CaLaNi (space group Cmcm) by DFT-r2SCAN → real relative permittivity (n² − k²) at 633 nm -7.1, imaginary part of the dielectric function at 633 nm 14
Am3Mn2O14Sb3 (space group R-3m) by r2SCAN+U → average electron effective mass 5.50 m₀
O12Tc2Y5 (space group C2/m) by r2SCAN shifted to the HSE06 gap → theoretical absorption threshold measured from the band-gap energy 0.11 eV, energy at which direct absorption first reaches 10 per micrometre 1.32 eV, direct absorption coefficient at 589 nm 0.00 per μm, ideal solar cell efficiency for a 0.5 μm thick absorber with direct absorption only 16.0 %
AgP14Sn (space group Pnma) by DFT-HSE06 → theoretical VBM–CBM gap 0.00 eV
Cl6Na2Pb (space group R-3) by r2SCAN+rVV10 → mh (∥ ab) 7.3 m₀, hole effective mass along c 1.2 m₀
Zr3RhC (space group Cmcm) by DFT-r2SCAN → bulk elastic modulus 157 GPa
GdYO2Se (space group P3m1) by DFT-r2SCAN → electric field gradient Vzz at Se 6.00 ×10²¹ V/m², selenium electric field gradient (EFG) asymmetry parameter 0.00
Ba2SrLaSe4 (space group P2/m) by r2SCAN+rVV10 → bulk elastic modulus 50 GPa
Ge2In3La3Pt (space group P-62m) by DFT-r2SCAN → average imaginary part of the interband relative permittivity (800–2500 nm) 24
AmKO4 (space group C2/c) by DFT-r2SCAN → average Bader charge of K 0.88 e, average Bader charge of Am 2.63 e, average Bader charge of O -0.88 e
InO6PuRb2 (space group Fm-3m) by DFT-r2SCAN → electron DOS effective mass 4.7 m₀, electron effective density of states (Nc) at 300 K 2.5e+20 cm⁻³, ΔE to next CB (same spin) 0.00 eV, mh 3.6 m₀, hole DOS effective mass 7.7 m₀, effective density of states in the valence band at 300 K 5.3e+20 cm⁻³
B2Ca3N4 (space group C2/m) by DFT-r2SCAN → enthalpy of formation -1.27 eV atom⁻¹; vs experiment: B2Ca3N4 (phase not stated): formation enthalpy = -1062.1 kJ/mol (298 K, oxide melt solution calorimetry)